quartz (silica) (space group P3_221, No. 154), Re-on-Si substitution / DD-RSH-CAM (remark: spin-orbit coupling matters here, and is left out; less sure for a partly filled d or f shell; the host's gap may be too wide) / (-2/-1) CTL above the VBM: 9.21 eV / (-2/-1) CTL below the CBM: 1.71 eV / (-3/-2) CTL above the VBM: 9.58 eV / (-3/-2) CTL below the CBM: 1.34 eV
N on O's site in amorphous In-Ga-Zn oxide (In:Ga:Zn = 1:3:2), at an O site originally bonded to Ga at 1.86 Å, Ga at 1.89 Å, In at 2.19 Å / HSE06 (relaxed in HSE06) (remark: a learned potential made the glass; not checked against measurements, and a related check on crystals missed; one site in one model; includes a lasting rearrangement of the glass) / defect correlation energy U_eff: -0.93 eV
NH3-assisted hydrolysis of the Si–N bond in the silicon nitride cluster model Si(OH)3-N(SiH3)2 in aqueous solution, microsolvated by 3 extra waters, 1 mol/L etchant, associative route, not the most favorable path found / r2SCAN-D4/SMD//B3LYP-D4 (remark: this method missed its lab check; ωB97M-V's Si-N barriers are far below those from measured etch rates) / Gibbs energy of activation at 25 °C taken as the largest increase from the reactants or any preceding minimum: 66.4 kJ mol⁻¹
a-In–Ga–Zn–O with cation ratio In:Ga:Zn = 3:2:1, In atom (with a share of the trapped electrons; neighbours O at 2.16, 2.18, 2.20, 2.22 and 2.33 Å; nearest metal Zn at 3.13 Å; 1.8 Å from the defect) at an O vacancy (charge 0; the missing O was bonded to 2 In and 1 Ga; nearest metals In at 1.7 Å, In at 1.8 Å, Ga at 2.4 Å, In at 3.0 Å and Ga at 3.4 Å) / r²SCAN (remark: a learned potential made the glass) / ns(defect) − ns(no defect) within the same atom's sphere: 0.05
Al-substituted In2O3 (Ia-3, 3.12% of In atoms replaced, dopant density 9.5×10²⁰ cm⁻³), dopants: neutral and periodic, site neighbors: 6 O, lattice: undoped r2SCAN, site symmetry: -3, SOC: off / TASK on r2SCAN geometries (remark: not checked against measurements) / calculated EC − EV of the undoped host: 2.672 eV
isolated neutral Br–Ir diatomic system, pair energy minus the sum of the isolated-atom energies, lowest state found / scalar-relativistic PBE0 (remark: not checked against measurements; lacks spin-orbit coupling, which matters here) / interaction potential at an internuclear distance of 1.8 Å: 0.953 eV / interaction potential at an internuclear distance of 2 Å: -2.114 eV / interaction potential at an internuclear distance of 2.2 Å: -3.091 eV
Pd3Tl2S2 (space group R-3m), r2SCAN structure / HSE06 + Boltzmann transport with a constant mean free path (remark: not checked against measurements) / transverse Lorentz-force magnetoresistance Δρ/ρ (mean over three axes, B × MFP = 100 T nm): 4.2 % / transverse Lorentz-force magnetoresistance Δρ/ρ (mean over three axes, B × MFP = 1000 T nm): 120 % / relative resistivity change from orbital motion in a longitudinal magnetic field, averaged over three axes at Bℓ = 100 T nm: 2.9 % / relative resistivity change from orbital motion in a longitudinal magnetic field, averaged over three axes at Bℓ = 1000 T nm: 72 %
Si(100)-(2×1), with one H on each dimer atom, etch step (*Si)SiBr3 → *SiBr + SiBr2(g) (SiBr2 leaving; once the site has reacted with 2 HBr), 1.18 nm² cell / RPBE//r2SCAN+rVV10 (remark: not checked against measurements; may include the relief of strain in an etched pit) / reaction energy (to the adsorbed products, before desorption): 0.68 eV
zinc blende gallium arsenide (space group F-43m, No. 216), Sn-on-As substitution, 1×10²⁰ cm⁻³ of defects in the -1 charge state, neglecting phonon-carrier scattering / PBEsol (partly with r2SCAN force constants) + T-matrix and Boltzmann transport (remark: the same calculation in r2SCAN missed its lab check on dopants that give free carriers; the defect's scattering is probably a little low) / lattice thermal conductivity κL at room temperature including only the force-constant perturbation of the defect: 29.3 W/mK
MoO2Br2* → MoO2Br* + Br* on Mo(110) precovered with 5.3 Br/nm², A = 1.12 nm² / RPBE//rev-vdW-DF2 (remark: the layer rearranges into a higher form than its reference, and a lower one may exist; the barrier may be too high, as the path starts above the reactants' lowest state) / energy barrier for the surface reaction from the adsorbed initial state: 0.26 eV
bare Ru(0001), Cl atom (bonded to 3 Ru of the surface; one of 2 alike) of the adsorbed product of the step WCl4* → WCl3* + Cl* (earlier: WCl5 dissociates at its bond to Cl), coverage 0.99 per nm² / PBEsol ΔSCF on r2SCAN+rVV10 geometries (remark: not checked against measurements; the product may have lower forms) / Cl 2p3/2 binding energy plus the adsorbate-free surface's work function minus the 2p3/2 binding energy of Cl bonded to H in gaseous HCl: -3.23 eV
amorphous InGaZnO4 generated with a cooling rate of 270 K/ps, In atom (bonded to 6 O at 2.08 to 2.62 Å), defect-free, melt-quenched sample 2 / r2SCAN with semicore states (remark: such values missed their lab check, which had only other elements; a learned potential made the glass) / ¹¹⁵In nuclear quadrupole coupling constant (C_Q): -298 MHz
wurtzite Al0.75Sc0.25N doped with 16.7% Y on the cation sites, (0001) layer under equibiaxial strain of +2%, one Al28Sc12Y8N48 special quasi-random cell, domain-wall-free polarity inversion through the h-BN-like layered structure / r2SCAN+rVV10 (remark: not checked against measurements) / energy barrier for polarization reversal: 139.3 meV per formula unit / energy difference between the reversed and initial states at fixed dopant positions: 0.7 meV per formula unit
wurtzite AlN with 33.3% Sc on the cation sublattice, the Sc atoms filling neighboring basal planes in turn, single-domain configuration, supercell of Al32Sc16N48, σij = 0 for all components / r2SCAN+rVV10 / d33: 9.6 pm/V / d31: -4.0 pm/V / d15: -5.6 pm/V / piezoelectric strain coefficient d33,f of a laterally clamped film, along c: 5.95 pm/V
Ge vacancy near the pseudomorphic Si0.75Ge0.25/Si(001) interface, 2.1 Å from the interface 1 plane, in Si0.75Ge0.25, coordinated to 4 Si / TASK (remark: one site in one model; a nearby site is lower; a lower state of another sort isn't counted; the same calculation in HSE06 missed its lab check) / ε(0/-1) − E_VBM, Si0.75Ge0.25: 0.33 eV / ε(-1/-2) − E_VBM, Si0.75Ge0.25: 0.38 eV
rutile TiO2, (111) film at -0.5% biaxial strain, space group C2/m, the ideal rutile cell's axes a ≤ b, single domain at 0 K and fixed strain / r2SCAN+rVV10 with PBEsol's Born charges and ε∞ (remark: this method missed its lab check; functionals disagree over twofold along one direction; undoped rutile TiO2 comes out much too soft) / smallest principal component of the static permittivity tensor: 190 / intermediate principal static relative permittivity: 252 / highest principal value of the static permittivity tensor: 369
a parallel bilayer of MgCl2 on H-MoTe2 in AbA BcA stacking, sites lettered from the bottom, anions in capitals, strained to a common lattice / LDA (remark: not checked against measurements) / valence-band maximum (VBM) vs. vacuum above the slab: -4.998 eV / CB edge position vs. top vacuum level: -3.817 eV
hydroxylated monoclinic HfO2(-111), with 2.3 terminal OH, 2.3 bridging OH and 2.3 H2O per nm², etch step *Hf + *OH + HF(g) + NH3(g) → *Hf-F + H2O(g) + NH3(g) (HF turning OH into H2O, with NH3 as the proton's relay), 1.31 nm² cell / ωB97M-V//r2SCAN+rVV10 (remark: not checked against measurements) / pre-reaction coadsorption energy of both molecules, negative when bound: -2.03 eV / reaction energy at infinite separation of both reactants and products: -0.25 eV / reaction energy from the separated reactants to the separated products, at the best site found: -0.48 eV
barium (space group Fm-3m, No. 225), cell and coordinates from the r²SCAN meta-GGA / r2SCAN + spin-orbit coupling + Boltzmann transport with a constant mean free path (remark: not checked against measurements; the lattice has imaginary phonons at 295 K in one or more functionals) / transverse Lorentz-force magnetoresistance Δρ/ρ (mean over three axes, B × MFP = 100 T nm): 3.7 % / transverse Lorentz-force magnetoresistance Δρ/ρ (mean over three axes, B × MFP = 1000 T nm): 140 % / relative resistivity change from orbital motion in a longitudinal magnetic field, averaged over three axes at Bℓ = 100 T nm: 3.6 % / relative resistivity change from orbital motion in a longitudinal magnetic field, averaged over three axes at Bℓ = 1000 T nm: 87 %
cleavage of the Ti–O bond of Ti(OH)3–OSi(OH)3, a molecular model of titanium silicate, by H2O2 in aqueous solution with retention of the O–O linkage, microsolvated by 3 extra waters, 1 mol/L etchant, metal binds the entering ligand first / r2SCAN-D4/SMD//B3LYP-D4 (remark: this method missed its lab check; the change with temperature is unreliable; a lower path may exist; the metal has fewer neighbors than in many solids, so may react far more easily than its film; the metal may hold too few waters; ωB97M-V's barriers on metals are below measured ones; forms with a further bridge, which can be much lower, were left out) / log10 of the Eyring rate constant per bond (s⁻¹) at 80 °C and 1 M etchant: 6.0
dissociation of adsorbed CoH(PF3)4 into adsorbed Co(PF3)4 and H on the Co/Si-terminated CoSi(100) surface / r2SCAN+rVV10//rev-vdW-DF2 (remark: this method puts whole depositions too far uphill; the slab's lower magnetic state isn't used) / energy of reaction with all species adsorbed separately: -0.19 eV
wurtzite Al0.67Sc0.33N doped with 8.33% Ga on the cation sites, (0001) film, -3% biaxial strain, one Al28Sc16Ga4N48 SQS / r2SCAN+rVV10 / mean qB(Al): 2.50 e / mean qB(Sc): 1.87 e / mean qB(Ga): 1.64 e / mean qB(N): -2.21 e
gaseous ZrMe(OMe), name: methoxo(methyl)zirconium / B2GP-PLYP-D3(BJ)//ωB97X-D3(BJ) (remark: not checked against measurements; spin-contaminated) / vertical detachment energy of the anion: 0.63 eV
atomic Ti adsorbed on Si-terminated C54-TiSi2(111) precovered with 2.2 Ti(Cp) per nm², A = 1.82 nm² / optB88-vdW//rev-vdW-DF2 (remark: the same calculation in rev-vdW-DF2 missed its lab check on clean surfaces; the program warned about an electronic state; the clean surface's cell may differ in width) / change in E_ads with respect to the pristine surface (positive = less strongly bound): 0.35 eV